First-principles data

A (010) slab of ordered Mg0.75Zn0.25O (space group C2/m, No. 12) (slab thickness = 6.0 Å) was studied in RPBE (remark: doubtful: it includes the strain energy of another functional's geometry), where its surface energy equals 1.68 J/m². The (100) surface of InGa4As5 (space group Imm2) (6.2 Å film) was studied in DFT (PBE), where its mean distance to the nearest neighbour equals 2.506 Å, its distance between the film's outermost nuclei equals 4.818 Å and its shortest distance between two atoms equals 2.470 Å.